Calculations on a (100)-oriented ordered CdS₀.₂Te₀.₈ surface (#119) (thickness t = 9.0 Å) with PBEsol yield a surface energy σ of 0.27 J/m². With r²SCAN, we obtain for a (001)-oriented γ-lithium iron(III) oxide surface (thickness t = 4.1 Å) a surface energy σ of 0.95 J/m².